DFT results

With r²SCAN+rVV10, we obtain for CaCdSiS4 (Ama2) a lowest optical phonon frequency at Γ of 45 1/cm, an ω_max(Γ) with LO–TO splitting of 571 1/cm and an average frequency of the IR-active modes of 113 1/cm.

Calculations on BaSb2F12 (P-1) with r²SCAN+rVV10 yield a lowest optical phonon frequency at Γ of 63 1/cm, an ω_max(Γ) with LO–TO splitting of 722 1/cm and an out-of-plane static dielectric constant of 5.08.

Calculations on LuCuO3 (Pnma) with r²SCAN+U yield a lowest optical phonon frequency at Γ of 72 1/cm.

With r²SCAN+U, we obtain for Ba2Gd2Cu2Ti2O11 (Pmc21) a lowest optical phonon frequency at Γ of 56 1/cm.

Calculations on Na2NiTiO4 (C2/c) with r²SCAN+U yield a lowest optical phonon frequency at Γ of 141 1/cm.

With r²SCAN, we obtain for B-type Gd2O3 a lowest optical phonon frequency at Γ of 68 1/cm.

With r²SCAN+rVV10, we obtain for Mg2TeS (Pna21) a lowest optical phonon frequency at Γ of 50 1/cm, an ω_max(Γ) with LO–TO splitting of 389 1/cm and an average frequency of the IR-active modes of 266 1/cm.

Calculations on TiMo2C2 (Cmcm) with r²SCAN yield a lowest optical phonon frequency at Γ of 134 1/cm and a frequency of the highest optical mode at q = 0 neglecting LO–TO splitting of 667 1/cm.